At the r2SCAN level, Co6 H1 (No. 166) shows a mean atomic volume of 9.5 Å3/atom.
At the HSEsol level, As2 Cs2 Hg1 (No. 60) shows a mean atomic volume of 43.1 Å3/atom.
At the PBE level, Er2 Os3 W1 (No. 194) shows a mean atomic volume of 18.3 Å3/atom.
At the r2SCAN+rVV10 level, CsAgCd3Te4 (C222) shows a ρ_calc of 5.81 g cm⁻³, a formation energy with respect to competing phases of 32 meV atom⁻¹ and a cohesion energy of 2.59 eV atom⁻¹.
At the spin-polarised G₀W₀@HSE06 (with PBE+U's spin-orbit coupling added) level, Fe1 O1 (No. 119) (start: HSE06) shows a HSE06+G0W0 band gap with spin-orbit coupling of 1.67 eV, an energy separation between spin-up and spin-down conduction band minima from one-shot GW on HSE06 with spin-orbit interaction of 0.00 eV and an E(lowest empty d) − E_CBM (G₀W₀/HSE06 + SOC) of 1.99 eV.
At the r2SCAN+rVV10 level, As1 Cu1 Mn4 Te3 (No. 17) shows a largest atom-resolved magnetic moment of 4.05 μB, a magnetization of 0.00 T and an energy by which FM order is favored over the best competing order of -371 meV per magnetic atom.
At the r2SCAN level, P1 Ru2 (No. 62) shows a total magnetic moment per atom of 0.00 μB per atom.
At the r2SCAN level, Au1 Ca2 P2 (No. 127) shows a formation energy per atom of -0.92 eV atom⁻¹.